Q: What does LDA give for ordered Ga0.4Al0.6P (space group R3m)?
A: The heat of formation is -0.53 eV atom⁻¹.

Q: What does LDA give for BaTiS3 (space group P4mm) (remark: doubtful)?
A: The heat of formation is -1.83 eV atom⁻¹.